First-principles data

MnTl12 in Im-3
functional: OFR2
calculated energy band gap: 0.00 eV

K2I3Br in C2/m
functional: TASK
calculated energy band gap: 2.53 eV

LaCu2O4 in I41/a
functional: HISS
calculated energy band gap: 0.00 eV

BiCu₂SbSr₂ in P-4m2, tetragonal
functional: HSE06
calculated energy band gap: 0.32 eV

Al₅Rh₂Ti in Cm, monoclinic, under uniaxial strain of +1.6% in the [001] direction
functional: HSE06
calculated energy band gap: 0.00 eV

Al₅Cu₂Ta in I4/mmm, tetragonal
functional: LDA (VWN)
calculated energy band gap: 0.00 eV

C₂Cr₄PSi in P-6m2, hexagonal, at the lattice parameters of Nb₄SiC₂P
functional: v2-sregTM
calculated energy band gap: 0.00 eV

O₆Pb₂ScTa in Pmm2, orthorhombic, at the lattice parameters of Pb₂FeTaO₆
functional: GW (G0W0@r²SCAN)
calculated energy band gap: 3.37 eV